Formula  Case  Functional  Remark  Result
P diffusion along the Σ11 (113)[1-10] symmetric tilt grain boundary in fcc Ir  -  r2SCAN  this method missed its lab check  excess energy of P on a substitutional site over the most favorable P configuration there 0.00 eV; energy difference between the substitutional P–vacancy pair on Ir sites and the most stable state of P there 0.42 eV; relative energy of the P interstitial or interstitialcy, referenced to the most stable P state there 0.58 eV
P diffusion along the coincidence interface of Ru(0001) with O-terminated α-quartz SiO2(0001)  surface cell ratio 13:4, misorientation 13.9°, ε1 = -0.9% and ε2 = -0.9% in SiO2  r2SCAN  this method missed its lab check; an idealized interface  excess energy of P on a substitutional site over the most favorable P configuration there 0.62 eV; energy difference between the substitutional P–vacancy pair on Ru sites and the most stable state of P there 0.59 eV; relative energy of the P interstitial or interstitialcy, referenced to the most stable P state there 0.00 eV
P diffusion along the Σ3 (111)[1-10] symmetric tilt grain boundary in fcc Rh  -  r2SCAN  this method missed its lab check  excess energy of P on a substitutional site over the most favorable P configuration there 0.00 eV; energy difference between the substitutional P–vacancy pair on Rh sites and the most stable state of P there 1.14 eV; relative energy of the P interstitial or interstitialcy, referenced to the most stable P state there 1.09 eV